Calculated properties

At the SCAN level, alpha-iron shows a DOS at the Fermi level of 0.889 states/eV per atom, a ⟨vF⟩ of 4.092 10⁵ m/s, a spin polarisation near the Fermi level of -70.05 %, a G_VRH of 24.04 GPa, an isotropic Young's modulus in the Voigt–Reuss–Hill (VRH) scheme of 68.99 GPa and an elastic stiffness c11 of 191.0 GPa. In experiments on it, the shear modulus is 83 GPa (bcc), the Young's modulus is 197 GPa (bcc) and the C11 is 226 GPa (α, 298 K).
At the GGA-PBE level, ZrTaC2 (space group P4/mmm) shows a DOS at the Fermi level of 0.289 states/eV per atom and a ⟨vF⟩ of 7.454 10⁵ m/s.
At the WC level, NbSiGeC (space group R3m) shows a DOS at the Fermi level of 0.586 states/eV per atom and a ⟨vF⟩ of 4.645 10⁵ m/s.
According to r²SCAN, RhSn (space group P6_3/mmc) has a DOS at the Fermi level of 0.332 states/eV per atom and a ⟨vF⟩ of 8.594 10⁵ m/s.
At the GGA-PBE level, PdPtGeSi (space group Pm) (at 5 GPa) shows a DOS at the Fermi level of 0.252 states/eV per atom.
At the vdW-DF-C09 level, CaF2-type nickel disilicide (+1.5% biaxial strain in the (111) plane) shows a DOS at the Fermi level of 0.303 states/eV per atom, a ⟨vF⟩ of 6.825 10⁵ m/s, a strain energy of 4.444 meV atom⁻¹ and a mean in-plane normal stress in the tension-positive convention of 3.557 GPa.
At the GGA-PBE level, zirconium carbide (ZrC) (space group P6_3/mmc) (at 15 GPa) shows a DOS at the Fermi level of 0.136 states/eV per atom.
According to GGA-PBEsol, Gd2Au2GaBi (space group P-6m2) has a DOS at the Fermi level of 0.615 states/eV per atom, a spin polarisation near the Fermi level of -20.05 % and a maximum atom-resolved spin moment of 7.030 μB.
At the r²SCAN level, L12 FeNi3 (space group Pm-3m) (+1.5% uniaxial strain along [001], other dimensions held) shows a DOS at the Fermi level of 0.623 states/eV per atom, a spin polarisation near the Fermi level of -58.17 %, a maximum atom-resolved spin moment of 3.203 μB, a strain energy of 2.142 meV atom⁻¹ and a uniaxial tensile stress (negative in compression) of 4.293 GPa. In the lab, unstrained Fe0.25Ni0.75 (Pm-3m) shows an ordered moment of 3.1 μB (single crystal, for Fe, 300 K, atomically ordered, neutron scattering).
At the revTPSS level, InGaNAs (space group P3m1) (+2.4% uniaxial strain along [1-100]) shows a DOS at the Fermi level of 0.357 states/eV per atom.
At the PBE+D3(BJ) level, BiInSb2Te6 (space group R3m) shows a DOS at the Fermi level of 0.023 states/eV per atom.
At the rSCAN level, tantalum (Ta) (space group Fm-3m) shows a DOS at the Fermi level of 1.087 states/eV per atom and a ⟨vF⟩ of 5.979 10⁵ m/s.
At the PBEsol+D3(BJ) level, hexagonal magnesium diboride (+4.5% uniaxial strain along [1-100]) shows a DOS at the Fermi level of 0.228 states/eV per atom, a ⟨vF⟩ of 8.704 10⁵ m/s, a strain energy of 23.55 meV atom⁻¹ and a uniaxial tensile stress (negative in compression) of 18.17 GPa.
According to GGA-PBEsol, V3Cu3Sn2 (space group P-6m2) has a DOS at the Fermi level of 0.761 states/eV per atom.
At the SCAN level, WMoGeSi3 (space group P4mm) shows a DOS at the Fermi level of 0.075 states/eV per atom.
At the PW91 level, HfWAl (space group P-6m2) shows a DOS at the Fermi level of 0.414 states/eV per atom and a ⟨vF⟩ of 6.053 10⁵ m/s.
At the RPBE level, NbMo (space group Cmmm) shows a DOS at the Fermi level of 0.627 states/eV per atom and a ⟨vF⟩ of 7.660 10⁵ m/s.
According to GGA-PBEsol, Mg6LaPt (space group Amm2) (at 1.5 GPa) (remark: doubtful) has a DOS at the Fermi level of 0.644 states/eV per atom.
At the GGA-PBE level, HfTiC2 (space group Pmmn) shows a DOS at the Fermi level of 0.148 states/eV per atom.
At the GGA-PBE level, PtNi4Zn5 (space group C2/m) shows a DOS at the Fermi level of 0.260 states/eV per atom.
According to GGA-PBEsol, Fe3NiN (space group Pm-3m) has a DOS at the Fermi level of 1.163 states/eV per atom, a spin polarisation near the Fermi level of -35.22 % and a maximum atom-resolved spin moment of 2.248 μB.
At the LDA level, TiSSe (space group P-3m1) (on the lattice of MoSSe) shows a DOS at the Fermi level of 0.449 states/eV per atom.
At the r²SCAN level, PtNiGeSi (space group P2_1) shows a DOS at the Fermi level of 0.358 states/eV per atom.
At the r²SCAN level, gallium(III) selenide (Ga2Se3) (space group R-3c) (at 2 GPa) shows a DOS at the Fermi level of 0.009 states/eV per atom.